formula & symmetry & case & theory & relative change in volume ΔV/V_0 [%] \\
\hline
In4Ga2P3As3 & P3m1 & at 3 GPa & HSE06 hybrid DFT & -4.005 \\